DFT results

1. zinc blende gallium monoarsenide in F-43m, No. 216, substitutional Ta impurity at the Ga site, charge 0, spin 1, about Td symmetry, nucleus: As with 4 Ga at 2.45 to 2.46 Å, 6.2 Å from the atom with the most spin, mean of 12 alike: r2SCAN on HSE06 geometries (remark: the isotropic part lacks core polarization; in a test radical the isotropic part was over 25% off the all-electron value) isotropic ⁷⁵As hyperfine coupling a 5.05 MHz, axial ⁷⁵As hyperfine coupling b (A∥ = a + 2b) 0.54 MHz